Simulation summary

The point defect Bi(Sn) (6-fold site) in Pt2Sn3 [P63/mmc] (16.7% Bi-doped) was studied in r2SCAN (remark: doubtful), where its mean density of states in a window of roughly ±0.4 eV centred on EF equals 0.368 states/eV per atom.
Within LDA, a neutral Sn-on-Te antisite in SnSb2S2Te2 [R-3m] (28-atom cell) is found to have a mean density of states in a window of roughly ±0.4 eV centred on EF of 0.365 states/eV per atom.
The neutral point defect O(i) in PtRh [R-3m] (32-atom host supercell) was studied in PBEsol, where its mean density of states in a window of roughly ±0.4 eV centred on EF equals 1.484 states/eV per atom.
Within LDA, Mo5N8W3 [P-6m2] is found to have a mean density of states in a window of roughly ±0.4 eV centred on EF of 0.398 states/eV per atom.
The neutral point defect Si(C) in CSi7 [Amm2] (32-atom host supercell) was studied in PBEsol, where its mean density of states in a window of roughly ±0.4 eV centred on EF equals 0.110 states/eV per atom.
P6Pb [P-1] was studied in PBEsol, where its mean density of states in a window of roughly ±0.4 eV centred on EF equals 0.347 states/eV per atom.
NaMg4Sc [F-43m] was studied in PBEsol, where its mean density of states in a window of roughly ±0.4 eV centred on EF equals 0.805 states/eV per atom.
PtNiCuAl3 [R3m] was studied in r²SCAN+SOC, where its mean density of states in a window of roughly ±0.4 eV centred on EF equals 0.482 states/eV per atom.
The neutral point defect Nb(Sc) in H2NbSc [Pmmm] (32-atom host supercell) was studied in PBE, where its mean density of states in a window of roughly ±0.4 eV centred on EF equals 0.512 states/eV per atom.
Within PBEsol, the neutral point defect Ti(Si) in Co3GeSi2Ti3 [P31m] (27-atom host supercell) is found to have a mean density of states in a window of roughly ±0.4 eV centred on EF of 0.706 states/eV per atom.
The point defect Ge(Si) (4-fold site) in CuSi2Zr [P4/nmm] (ε_biaxial = -1%, strain plane (001) in the ordered-cell basis, doping level 1/16) was studied in PBEsol, where its mean density of states in a window of roughly ±0.4 eV centred on EF equals 0.343 states/eV per atom.
The point defect Si(In) in AsGaInN [P3m1] (on 1 of 9 sublattice sites) was studied in PBE, where its mean density of states in a window of roughly ±0.4 eV centred on EF equals 0.264 states/eV per atom.
Zn substituting for Ga (site 2 of 4) in Ca3Ga8 [Immm] (6.25% Zn) was studied in revPBE, where its mean density of states in a window of roughly ±0.4 eV centred on EF equals 0.345 states/eV per atom.
Within LAK, V [Im-3m] is found to have a mean density of states in a window of roughly ±0.4 eV centred on EF of 1.537 states/eV per atom.
Within PBEsol, the point defect O(N) (site 2 of 2) in Hf5N6Zr [C2/m] (16.7% O-doped) is found to have a mean density of states in a window of roughly ±0.4 eV centred on EF of 0.326 states/eV per atom.
Zr substituting for Hf in HfTa2C3 [I4/mmm] (1 in 5) was studied in WC, where its mean density of states in a window of roughly ±0.4 eV centred on EF equals 0.294 states/eV per atom.
Within PBEsol, CuFeSe2 [P-42m] is found to have a mean density of states in a window of roughly ±0.4 eV centred on EF of 0.399 states/eV per atom and a largest atomic spin magnetic moment of 2.780 μ_B.
Within PBE, the point defect C(Si) in MnP-type PdSi [Pnma] (on 1 of 16 sublattice sites) is found to have a mean density of states in a window of roughly ±0.4 eV centred on EF of 0.303 states/eV per atom.
Ta substituting for Zr (site 2 of 2) in HfZr2MoB8 [Pmmm] (25% Ta) was studied in optB88-vdW, where its mean density of states in a window of roughly ±0.4 eV centred on EF equals 0.257 states/eV per atom.
Within PBEsol, a neutral Ni vacancy in Co3NiSi4 [R3] (32-atom cell) is found to have a mean density of states in a window of roughly ±0.4 eV centred on EF of 0.347 states/eV per atom.
Ru substituting for Fe (next to 4 Fe and 8 Pt) in Fe5Pt2Ni3 [P4/mmm] (20% Ru) was studied in WC, where its mean density of states in a window of roughly ±0.4 eV centred on EF equals 0.944 states/eV per atom, its spin polarisation near the Fermi level equals -38.60 %, its total spin magnetic moment of the cell equals 13.15 μ_B and its largest atomic spin magnetic moment equals 2.736 μ_B.
The neutral point defect Ge(C) (site 2 of 2) in C2GeSi9 [Pm] (24-atom host supercell) was studied in PBEsol, where its mean density of states in a window of roughly ±0.4 eV centred on EF equals 0.104 states/eV per atom.
Within PW91, a neutral Si vacancy (next to 3 Mo, 5 Si and 2 W) in VWMo2Si8 [I-4m2] (24-atom cell) is found to have a mean density of states in a window of roughly ±0.4 eV centred on EF of 0.439 states/eV per atom.
Within LDA, NbO4W [P-6m2] (remark: doubtful) is found to have a mean density of states in a window of roughly ±0.4 eV centred on EF of 0.324 states/eV per atom.